## bcc Cr, Sb_Cr, 1 out of 32
r²SCAN results
ΔE_sub: 1.20 eV